| formula | system | method | length of the new Si-Si bond in the product [Å] | length of the new H-Si bond in the product [Å] |
|---|---|---|---|---|
| otherwise H-passivated Si(001)-2×1 surface with non-rebonded SB steps | reaction SiH3Cl(g) → SiH2Cl* + H* (dissociative adsorption) at two neighbouring atoms of a step's edge (bare Si and bare Si), lateral cell area of 4.73 nm² | r²SCAN+rVV10 | 2.34 | 1.49 |